Within r2SCAN meta-GGA, the (001) surface plane of Sc₃MnC₃ (Cmcm) (4.7 Å film) is found to have an electronic density of states near the Fermi level (within about 0.2 eV) of 0.750 states/eV per atom.
A Lu_{Sr} center in SrCuAs (I4₁md) (1 in 10) was studied in GGA-PBEsol, where its electronic density of states near the Fermi level (within about 0.4 eV) equals 0.297 states/eV per atom.